r2SCAN+U predicts that Mn2Na2NiO6 (space group C2/m) has an asymptotic Curie temperature of -31 K.

r²SCAN predicts that HfTi3 (space group Pmmn) (remark: metallic, and in good metals electrons carry most of the heat) has a bulk-to-shear modulus ratio of 2.15, a speed of sound (longitudinal) of 5.07 km/s, a transverse wave speed c_T of 2.72 km/s, a Debye sound velocity v_D of 3.03 km/s, a Debye temp. of 341 K and a theoretical minimum κ_L of 0.83 W m⁻¹ K⁻¹.